DFT results

Pt2Ni (Cmcm) by r2SCAN meta-GGA → enthalpy of formation -0.10 eV per atom